Computed values

According to transition-state theory on optB88-vdW//r2SCAN+rVV10 (no better than guessing on published processes), the initial uptake of tricarbonyl(2,3-dimethylbutadiene)ruthenium with no inhibitor on bare Ru(0001) versus hydroxylated rutile SnO2(110), with 4.7 terminal OH and 4.7 bridging OH per nm² (precursor at 10 Pa) (remark: r2SCAN+rVV10 missed its lab check on sticking probabilities; first steps on ideal surfaces, not a film's selectivity; this approach missed its lab check on selectivity; uptake on Ru(0001) may be too high) has a log10 of the uptake rate ratio of Ru(0001) to SnO2 at 150 °C of 10.9, a log10 of the uptake rate ratio of Ru(0001) to SnO2 at 250 °C of 9.6 and a log10 of the uptake rate ratio of Ru(0001) to SnO2 at 350 °C of 8.8.